| Crystal | Space group | System | Functional | Λ_median of heat-carrying phonons [nm] | Median group velocity v_g of the heat carriers [km/s] | Median lifetime of heat-carrying phonons [ps] |
|---|---|---|---|---|---|---|
| Ca₃GaAs₃ | Pnma | T = 600 K | r2SCAN | 6.9 | 2.3 | 3.2 |
| YAu₂(SO₄)₄ | C2/m | T = 600 K | r2SCAN | 5.8 | 2.3 | 2.5 |